Simulation summary

Q: What does harmonic transition-state theory on optB88-vdW//rev-vdW-DF2 give for the reaction CNH2* → CNH* + H* on Al/Cu-terminated η2-CuAl(001) (axes b < c < a) (remark: the same calculation in rev-vdW-DF2 missed its lab check on barriers)?
A: The log10 kf(200 °C) in s⁻¹ is 1.5, the log10 kf(300 °C) in s⁻¹ is 3.6, the log10 kf(400 °C) in s⁻¹ is 5.1 and the log10 of the reverse rate constant in s⁻¹ at 300 °C, per site at unit coverages is 1.8.